{"compound": "orthorhombic ScNi4In", "space_group": "Cmmm", "method": "r²SCAN", "average DOS within approximately ±0.2 eV of the Fermi level [states/eV per atom]": 0.740}
{"compound": "YCu2As2", "space_group": "P-3m1", "method": "HSE06", "average DOS within approximately ±0.2 eV of the Fermi level [states/eV per atom]": 0.363}
{"compound": "monoclinic InGa3SbAs3", "space_group": "Pm", "method": "r²SCAN+rVV10", "formation energy per atom [eV atom⁻¹]": -0.3}
{"compound": "tetragonal NaLiSrSiO4", "space_group": "I-4", "system": "-1% isotropic strain within the (001) plane", "method": "r²SCAN+D4", "remark": "without LO-TO splitting", "ω_max(Γ) [cm⁻¹]": 887}